At the SevenNet-l3i5 (machine-learned potential) level, Sr$_2$CaNi$_9$ intermetallic (space group R3m) shows a polycrystalline shear wave velocity of 2.498 km s⁻¹ and a Θ$_D$ (elastic) of 335.4 K.